r2SCAN+rVV10 gives OsOCl3 [P4_2/mnm, tetragonal] a CBM effective mass of 14.00 m0.

r²SCAN predicts that Ca2MgAg3 [P6_3/mmc, hexagonal] has a CIELAB lightness of 92, an a* value of 1, a b* of 4 and a CIE 1976 a,b chroma of 4.